formula & space group & theory & result & measured \\
\hline
InRhCu$_{10}$ & Cm, no. 8 & DFT-r2SCAN & D$_{calc}$ 9.418 g/cc; mean NN distance 2.525 Å; lattice parameter a 5.248 Å; lattice parameter b 8.522 Å; c lattice constant 6.846 Å; conventional unit cell angle β 100.7 ° & - \\
ZnPb$_2$SnSe$_2$S$_2$ & P2$_1$/m, no. 11 & DFT-PBEsol & D$_{calc}$ 6.616 g/cc; mean NN distance 2.583 Å; lattice parameter a 6.685 Å; lattice parameter b 4.103 Å; c lattice constant 15.37 Å; conventional unit cell angle β 102.3 ° & - \\
Pd$_{10}$Au$_2$SbAs & I4/mmm, no. 139 & DFT-r2SCAN & D$_{calc}$ 11.84 g/cc; mean NN distance 2.605 Å; lattice parameter a 5.734 Å; c lattice constant 14.12 Å; average distance d$_{avg}$ from As to the 8 nearest atoms 2.505 Å; average distance d$_{avg}$ from Sb to the 8 nearest atoms 2.594 Å & - \\
BaSbO$_3$ & C2/m, no. 12 & DFT-r2SCAN & D$_{calc}$ 6.704 g/cc; mean NN distance 2.197 Å; lattice parameter a 10.37 Å; lattice parameter b 5.987 Å; c lattice constant 6.005 Å; conventional unit cell angle β 125.3 ° & - \\
Sc4TaNb3O16 & C2 & DFT-r2SCAN & D$_{calc}$ 5.282 g/cc; mean NN distance 1.942 Å; lattice parameter a 9.621 Å; lattice parameter b 11.42 Å; c lattice constant 7.023 Å; conventional unit cell angle β 133.1 ° & - \\
Zr5Al3 & Fmmm & DFT-r2SCAN & D$_{calc}$ 5.506 g/cc; mean NN distance 2.979 Å; lattice parameter a 6.336 Å; lattice parameter b 8.013 Å; c lattice constant 12.76 Å; average distance d$_{avg}$ from Zr to the 12 nearest atoms 3.068 Å & Zr5Al3 (phase not stated): density 5.392 g/cm³ (X-ray density) \\
K$_2$PdCd$_2$Cl$_8$ & C2/m, no. 12 & DFT-PBEsol & D$_{calc}$ 3.535 g/cc; mean NN distance 2.483 Å; lattice parameter a 11.51 Å; lattice parameter b 6.524 Å; c lattice constant 9.037 Å; conventional unit cell angle β 106.4 ° & - \\
Ta3NbCr4B8 & Cm & DFT-r2SCAN & D$_{calc}$ 9.806 g/cc; mean NN distance 2.042 Å; lattice parameter a 8.865 Å; lattice parameter b 6.066 Å; c lattice constant 6.265 Å; conventional unit cell angle β 110.8 ° & - \\
CdCu$_2$O$_3$ & Pmmn, no. 59 & DFT-r2SCAN & D$_{calc}$ 6.704 g/cc; mean NN distance 1.946 Å; lattice parameter a 3.994 Å; lattice parameter b 9.938 Å; c lattice constant 3.588 Å; average distance d$_{avg}$ from Cd to the 6 nearest atoms 2.378 Å & - \\
Hf$_3$Ta$_3$W$_2$C$_8$ & P2/m, no. 10 & DFT-r2SCAN & D$_{calc}$ 14.12 g/cc; mean NN distance 2.230 Å; lattice parameter a 5.506 Å; lattice parameter b 3.183 Å; c lattice constant 10.52 Å; conventional unit cell angle β 100.2 ° & - \\
Fr$_6$Rb$_2$Cu$_5$Ag$_3$ & Fmmm, no. 69 & DFT-r2SCAN & D$_{calc}$ 5.379 g/cc; mean NN distance 3.728 Å; lattice parameter a 8.735 Å; lattice parameter b 12.29 Å; c lattice constant 24.74 Å; average distance d$_{avg}$ from Ag to the 8 nearest atoms 3.782 Å & - \\
Co$_4$PdPt$_3$ & Cm, no. 8 & DFT-PBEsol & D$_{calc}$ 14.94 g/cc; mean NN distance 2.467 Å; lattice parameter a 5.302 Å; lattice parameter b 8.022 Å; c lattice constant 5.023 Å; conventional unit cell angle β 105.3 ° & - \\
PtPd$_4$Ag$_2$Au$_2$ & Immm, no. 71 & DFT-r2SCAN & D$_{calc}$ 14.18 g/cc; mean NN distance 2.807 Å; lattice parameter a 3.962 Å; lattice parameter b 8.520 Å; c lattice constant 8.536 Å; average distance d$_{avg}$ from Ag to the 12 nearest atoms 2.839 Å & - \\
Sr6N2BiSb & Fm-3m & DFT-r2SCAN & D$_{calc}$ 5.186 g/cc; mean NN distance 2.822 Å; lattice parameter a 10.43 Å; average distance d$_{avg}$ from Bi to the 12 nearest atoms 3.686 Å; average distance d$_{avg}$ from Sb to the 12 nearest atoms 3.686 Å & - \\
Hf$_2$TaIr$_5$ & Pbam, no. 55 & DFT-r2SCAN & D$_{calc}$ 19.29 g/cc; mean NN distance 2.692 Å; lattice parameter a 5.596 Å; lattice parameter b 11.05 Å; c lattice constant 4.175 Å; average distance d$_{avg}$ from Hf to the 12 nearest atoms 2.862 Å & - \\
magnesium orthovanadate (Mg$_3$V$_2$O$_8$) & R$\bar{3}$m, no. 166 & DFT-HSE06 & D$_{calc}$ 3.478 g/cc; mean NN distance 1.765 Å; lattice parameter a 5.568 Å; c lattice constant 16.15 Å; average distance d$_{avg}$ from Mg to the 4 nearest atoms 2.056 Å & Mg3V2O8 (orthorhombic, Cmce): density 3.473 g/cm³ (calculated crystallographic density) \\